First-principles data

In$_{3}$As$_{2}$Sb (Pm), neutral arsenic-site vacancy (VAs) (site 4 of 4), 24-atom simulation cell, with respect to the elemental phases by DFT-LDA (remark: doubtful: it includes the strain energy of another functional's geometry) => formation energy 2.51 eV
LaYH6O6 (P-6), neutral Li interstitial, 28-atom cell, from the pure elements by GGA-PBEsol => formation energy 0.50 eV